DFT results

OFR2 run on MnNiZn3Cd3 [Amm2] finished: total magnetic moment per atom = 0.42 μ_B/atom
DFT-HSE06 run on Fe2Bi3SbF16 [Cm] finished: total magnetic moment per atom = 0.36 μ_B/atom
DFT-r2SCAN run on CuFeSb, (11-20) film, about 8 Å thick, with Pd for the outermost Cu finished: total magnetic moment per atom = 0.99 μ_B/atom
PBEsol+SOC run on GdYCuO4 [Cmcm] finished: total magnetic moment per atom = 0.99 μ_B/atom
DFT (LDA) run on Sr2FeMoO6 [I4/m], (100) surface, 5.5 Å film finished: total magnetic moment per atom = 0.40 μ_B/atom
rev-vdW-DF2 run on MnPt2O6 [P-31m] finished: total magnetic moment per atom = 0.33 μ_B/atom
LDA+U run on KFeMo2O8 [P-3m1] finished: total magnetic moment per atom = 0.42 μ_B/atom
optPBE-vdW run on potassium hexafluoroosmate(V) [R-3], (11-20) face, 3.8 Å film finished: total magnetic moment per atom = 0.38 μ_B/atom
PBEsol+SOC run on LaIrAs2, (11-20) film, about 10 Å thick (on the ordered crystal's own axes), with Ce for the outermost La finished: total magnetic moment per atom = 0.08 μ_B/atom
r2SCAN+rVV10 run on InNiO3(11-20) surface [R3c], 5.2 Å film finished: total magnetic moment per atom = 0.20 μ_B/atom
GAM run on FeCo2Al3 [P4/mmm] finished: total magnetic moment per atom = 0.10 μ_B/atom
DFT (LDA) run on RhCo [I41/amd] finished: total magnetic moment per atom = 0.83 μ_B/atom
DFT-r2SCAN run on NiPbF6(10-10) surface [R-3], 4.5 Å film finished: total magnetic moment per atom = 0.25 μ_B/atom
vdW-DF-C09 run on post-perovskite CaRhO3 finished: total magnetic moment per atom = 0.01 μ_B/atom
DFT-r2SCAN run on NiVO4(001) surface [C2/m], 6.0 Å film finished: total magnetic moment per atom = 0.17 μ_B/atom
DFT-PBEsol run on Pd5Ni(10-10) surface [R32], 5.4 Å film finished: total magnetic moment per atom = 0.47 μ_B/atom
DFT-r2SCAN run on CoNi5 [P-6m2], (11-20) surface, 4.9 Å film finished: total magnetic moment per atom = 0.99 μ_B/atom
HSE12s run on Mn2Ta2O7 [C2/m] (remark: not the ground state) finished: total magnetic moment per atom = 0.91 μ_B/atom
DFT-PBEsol run on CsFeI2Br [C2/m] finished: total magnetic moment per atom = 0.80 μ_B/atom
LDA+U run on CsRb2CrF6 [Fm-3m] finished: total magnetic moment per atom = 0.30 μ_B/atom
DFT-HSE06 run on FeCo4Ni8(100) surface [C2/m], 3.9 Å film finished: total magnetic moment per atom = 1.39 μ_B/atom
DFT-PBEsol run on Fe2Pd3Ni(100) surface [C2/m], 11.8 Å film finished: total magnetic moment per atom = 1.33 μ_B/atom
MVS run on MgCu2Zn3O6 [P31m] finished: total magnetic moment per atom = 0.17 μ_B/atom
OFR2 run on FeCu2Pt2Pd4 [Imm2] finished: total magnetic moment per atom = 0.50 μ_B/atom
DFT-PBEsol run on double hexagonal close-packed iron(I) hydride(11-20) surface, 5.2 Å film finished: total magnetic moment per atom = 1.14 μ_B/atom
optPBE-vdW run on Co12Ni3Pd [P-6m2] finished: total magnetic moment per atom = 1.30 μ_B/atom
DFT (LDA) run on RuIr2Co2 [P-3m1] finished: total magnetic moment per atom = 0.61 μ_B/atom
DFT-PBEsol run on Ni6Zn2N, (111) film, about 12 Å thick (on the ordered crystal's own axes), with Co for the outermost Ni finished: total magnetic moment per atom = 0.22 μ_B/atom
DFT-r2SCAN run on Mn5ZnGa2(100) surface [I4/mmm], 7.5 Å film finished: total magnetic moment per atom = 2.35 μ_B/atom
DFT-HSE06 run on Ba2Sr2Zn, (001) film, about 13 Å thick (on the ordered crystal's own axes), with Eu for the outermost Sr finished: total magnetic moment per atom = 3.12 μ_B/atom
r2SCANh run on Ba2UMnS2O4 [I4/mmm] finished: total magnetic moment per atom = 0.50 μ_B/atom
LDA+U run on GdPdSb, (10-10) thin film, about 8 Å thick, with Au for the outermost Pd finished: total magnetic moment per atom = 2.42 μ_B/atom